We ran DFT (LDA) on a (100) thin film of RbGaF4 (~7 Å thick, indexed on the ordered crystal's axes, outermost F replaced by Br) (remark: doubtful) and found that its average nearest-neighbor distance is 2.071 angstrom, its thickness t measured between outermost atomic centres is 7.910 angstrom and its first-neighbor distance from a substitutional site to the film's host atoms is 2.421 angstrom.
When the (110) surface of Ti2MoAl [Fm-3m] (8.9 Å film) is calculated with DFT-PBE (remark: doubtful: it includes the strain energy of another functional's geometry), the surface formation energy is 2.06 J m⁻².
We ran SevenNet-l3i5 (machine-learned potential) on a (110) slab of B2 ScCu [Pm-3m] (d_slab = 4.6 Å) and found that its surface formation energy is 0.90 J m⁻².
When a Vac_Sn^× center in rhombohedral TiSn2Se6 [R-3] (36-atom simulation cell, with respect to the elemental phases) is calculated with r²SCAN+rVV10 (remark: doubtful: it includes the strain energy of another functional's geometry), the formation energy E_f is 3.69 eV.
We ran DFT-PBE on a N_O center (next to 3 Mg and 1 Zn) in trigonal ordered Mg0.5Zn0.5O [P3m1] (1 in every 16 substituted) and found that its lattice parameter along the a axis is 3.296 angstrom, its cell length c is 10.51 angstrom, its average nearest-neighbor distance at the 4-coordinate dopant site is 2.014 angstrom and its change in cell volume per atom is 0.676 %.
We ran rev-vdW-DF2 on a Vac_Se^× center (site 2 of 7) in trigonal Hf3TaSe7Te [P3m1] (36-atom simulation cell, with respect to the elemental phases) (remark: doubtful: it includes the strain energy of another functional's geometry) and found that its formation energy E_f is 2.78 eV.
We ran DFT-r2SCAN on a (0001) slab of trigonal Cu2HfP2 [P-3m1] (d_slab = 12.2 Å) and found that its work function Φ is 4.44 eV.
When Ni substituting for Cu in MoSi2-type Hf2Cu [I4/mmm] (under -0.8% of biaxial strain in the (001) plane, 1 in 9) is calculated with SevenNet-0 (machine-learned potential), the substitution energy is -0.49 eV.